With DFT-LDA, we obtain for a (110)-oriented film of SrMgScCd (about 8 Å thick) a lattice constant a of 5.204 Å, a lattice constant b of 7.592 Å, a mean distance to the nearest neighbour of 3.010 Å and a height between the outermost atoms of 6.084 Å.